DFT results

## Ta5MoC6 in No. 12
PET-OMat-S (machine-learned potential) results
formation enthalpy: -0.5 eV atom⁻¹

## NaBiSe2 in Fd-3m
r2SCAN results
remark: doubtful: it includes the strain energy of another functional's geometry
formation enthalpy: -0.9 eV atom⁻¹